At the r2SCAN meta-GGA level, glaserite-type K3TmV2O8 shows a me* in the ab plane of 1.5 m₀ and an electron mass parallel to the c-axis of 3.6 m₀. According to HSE06 hybrid DFT, NaBaInSe3 [Cmcm] has a calculated E_gap of 2.0 eV. According to r2SCAN+rVV10, rhombohedral sodium silver scandium bromide NaAg2ScBr6 [R3, #146] has a me* in the ab plane of 3.2 m₀ and an electron mass parallel to the c-axis of 25 m₀. At the r2SCAN meta-GGA level, tetragonal yttrium nickel palladium germanide Y2NiPd3Ge4 [P-4m2, #115] shows a mean net atomic charge of Y from Bader analysis of 1.78 e, a mean net atomic charge of Ni from Bader analysis of -0.29 e, a mean net atomic charge of Pd from Bader analysis of -0.92 e and a mean net atomic charge of Ge from Bader analysis of -0.13 e. At the r2SCAN meta-GGA level, tetragonal intermetallic Sc3Pd2Ag [P4/mmm, #123] shows a shortest Sc–Pd bond length of 2.85 Å and a shortest Sc–Ag bond length of 2.96 Å. According to r2SCAN meta-GGA, monoclinic BaZn2(AsO4)2 [P21/c, #14] has a single-crystal elastic constant C11 of 91.6 GPa, a single-crystal elastic constant C12 of 45.8 GPa, a single-crystal elastic constant C13 of 51.6 GPa, a single-crystal elastic constant C22 of 96.3 GPa, a single-crystal elastic constant C23 of 36.3 GPa and a single-crystal elastic constant C33 of 59.8 GPa. At the HSE06 hybrid DFT level, tetragonal lithium mercury indium fluoride LiHgInF6 [P42nm, #102] shows a calculated E_gap of 4.3 eV. At the r2SCAN meta-GGA level, Li2PaZrS4 [P2/m] shows a net magnetization of 0.0 Bohr magnetons per atom. According to r2SCAN+SOC, cubic copper chromium sulfide Cu3CrS4 [P-43m, #215] has a copper orbital moment m_orb for S ∥ a of 0.008 μ_B and a chromium orbital moment m_orb for S ∥ a of -0.021 μ_B. At the r2SCAN meta-GGA level, Sc2MgRh3 [P-3m1] shows a reflection dip wavelength λ_dip of 390 nm and a reflectance at the local minimum of the reflection spectrum of 33 %. According to r2SCAN+rVV10, C40H20F10O6 [P-1] has a volume of 10 Å^3/atom. According to r2SCAN meta-GGA, La2NiRh3Sn4 [P-4m2] has an electronic density of states at the Fermi level N(EF) of 0.69 per eV per atom.